First-principles data

With DD-PBE0 on HSE06 geometries, we obtain for the Be_C-Mg_C complex in C (carbon) (Fd3̄m, cubic) (charge 0, spin 1, about C3v symmetry, nucleus: C with 4 C at 1.54 to 1.55 Å, 2.52 Å from the atom with the most spin, mean of 3 alike) an A_iso(¹³C) of 2.79 MHz, a dipolar ¹³C hyperfine coupling constant T (A∥ = a_iso + 2T) of -0.60 MHz and a site spin magnetisation (Voronoi-cell integration) of 0.010 electrons.

With rev-vdW-DF2, we obtain for the reaction H2* → 2 H* on Co/Si-terminated CoSi(100) precovered with 13.7 Si per nm² (slab cell with a surface area of 1.17 nm²) a TS bond distance of the cleaving H–H bond of 1.00 Å, an imaginary frequency of the transition state (magnitude, rigid slab) of 926 cm^-1, a net atomic Bader charges summed over the adsorbate in the transition state of -0.33 e and an E_ZPE(TS) − E_ZPE(IS) of -0.02 eV.